Calculations on rhombohedral AuLi7O4 [R-3m, no. 166] with DFT-LDA (remark: doubtful: it includes the strain energy of another functional's geometry) yield a formation energy of -1.62 eV per atom.

Calculations on tetragonal Si3C [P-4m2, no. 115] (biaxially strained by +3.6% in the (001) plane) with SevenNet-0 (machine-learned potential) (remark: doubtful: it relaxed to a cell whose proportions differ from the given one's by over 8%; without LO-TO splitting) yield a highest zone-center phonon of 585 cm⁻¹.